Computed values

Task: estimate the r²SCAN result for CaLaAl2 (space group Amm2, no. 38).
Answer: reflectance at a wavelength of 450 nm 56 %, reflectance at a wavelength of 550 nm 55 %, reflectance at a wavelength of 633 nm 50 % and reflectance at a wavelength of 650 nm 52 %